Computed values

Within r²SCAN, rhombohedral Al2C3N3O3Re (space group R3) is found to have a density of 4.25 g/cm³, an energy above competing phases of 605 meV/atom and a cohesive energy of 5.83 eV/atom.
orthorhombic Cu2GeK2S4 (space group C222) was studied in HSE, where its volume equals 24 Å³/atom.
Within r²SCAN, cubic Co7Fe16Y6 (space group Fm-3m) is found to have a largest atomic moment of 2.95 μB, a magnetisation of 1.34 T, a size of the spin polarisation at Fermi level of 46 % and a lead of parallel spins over the best other order of 69 meV per magnetic atom.
Within r²SCAN, double perovskite Ca2FeO6Os is found to have a magnetic moment of 0.2 μB/atom.